r2SCAN predicts that β1-Cu3Al (space group Fm-3m) has a bulk elastic modulus of 152 GPa.
r2SCAN gives tetragonal PdSe (palladium monoselenide) (space group P4_2/mbc) a bulk elastic modulus of 104 GPa.
r2SCAN+rVV10 gives orthorhombic AgNiVO4 (space group Pnma) a bulk elastic modulus of 129 GPa.
r2SCAN+rVV10 predicts that monoclinic FeSb8(BF4)7F36 (space group Cm) has a bulk elastic modulus of 16 GPa.